{"compound": "Ag6BiAsO8", "space_group": "#146", "method": "r2SCAN+D4", "remark": "doubtful: it includes the strain energy of another functional's geometry", "energy of mixing from Ag3AsO4 and Ag3BiO4 in the R3c structure [meV/atom]": 48.93}